Simulation summary

Task: estimate the LDA+SOC result for Zn2GeTe3 (P3m1).
Answer: hole effective mass (harmonic mean over directions) 0.306 m_e